DFT results

r2SCAN+rVV10//rev-vdW-DF2 predicts that adsorbed HI on Ru(0001) with preadsorbed CO at 9.8 per nm² (A = 1.02 nm²) (remark: the same calculation in rev-vdW-DF2 missed its lab check on clean surfaces) has an adsorption energy (negative values indicate binding) of -0.79 eV.